1. GaAl3P4 (space group P-43m), interstitial Cl, an ordered alloy: r2SCAN meta-GGA r_min(Cl–P), charge state q = +1 2.11 Å, r_min(Cl–Al), charge state q = -1 2.30 Å
2. reaction Mo((CH3)3CN)2(N(CH3)2)2* + H* → Mo((CH3)3CN)2(N(CH3)2)* + HN(CH3)2* on Si-terminated Mo5Si3(110): optB88-vdW//rev-vdW-DF2 (remark: the same calculation in rev-vdW-DF2 missed its lab check; the saddle is only one stage's, and another may be higher; DFT didn't follow the whole path) E_act vs. separately adsorbed reactants 1.52 eV